## cubic Sc2O3 (Ia-3), vacancy of O next to a vacancy of Sc, in its lowest form at each charge
hybrid DFT (HSE06) results
remark: the supercell may bias an open shell's anisotropy; not checked against measurements
(-2/-3) charge transition level above the VBM at -1.5% hydrostatic volume change: 5.465 eV
(-2/-3) charge transition level above the VBM at +1.5% hydrostatic volume change: 5.386 eV
thermodynamic transition level -2/-3 above the valence band edge for -2% biaxial strain on (001), in the most stable defect orientation: 5.433 eV
thermodynamic transition level -2/-3 above the valence band edge for +2% biaxial strain on (001), in the most stable defect orientation: 5.301 eV
(-2/-3) charge transition level above the VBM at -1% strain under uniaxial stress along [110], most favorable defect orientation: 5.422 eV
(-2/-3) charge transition level above the VBM at +1% strain under uniaxial stress along [110], most favorable defect orientation: 5.386 eV

## the first intermediate in the aqueous cleavage of the Si-Si bond of SiH3-SiH3 (a cluster model of silicon) by OH⁻ with N(CH3)4⁺, 3 further explicit waters, etchant at 1 mol/L, its parts already together, associative path; at this point: adduct
ωB97M-V/SMD//B3LYP-D4 results
Si-Si WBO (bond to leaving group): 0.97
intrinsic atomic orbital partial charge on the central silicon atom: 0.54 e
IAO charge on the leaving Si: 0.31 e
WBI(Si–O, new bond): 0.36